## InMg2N (Cmcm)
r²SCAN results
remark: elastically unstable
mass density: 4.39 g cm⁻³

## Ti6Rh5Au (Immm)
r²SCAN results
mass density: 9.20 g cm⁻³